DFT results

Compound, Space group, System, Functional, Remark, Average DOS within approximately ±0.2 eV of the Fermi level [states/eV per atom]
Hf2CN, R-3m, "(10-10) surface, 5.5 Å thick", DFT-PBEsol, -, 0.483
LuNbSe6, Pm, "2D form, layer count 2", PBE+D3(BJ), doubtful, 0.239
MnP (manganese phosphide), -, "(001)-oriented film, ~9 Å thick", DFT (LDA), "doubtful: a missing or small moment may come from starting with too little spin, or none", 1.291
CeFeCoP2, I-4m2, -, DFT-PBEsol, -, 1.272